Calculated properties

Q: What does r2SCAN+rVV10 give for Ba2NiAuAs2 in P-6m2?
A: The volume-normalized absorption cross section of a small nanosphere in water (400–700 nm) is 19 μm²/μm³ and the volume-normalized absorption cross section of a small nanosphere in water (700–1350 nm) is 7.4 μm²/μm³.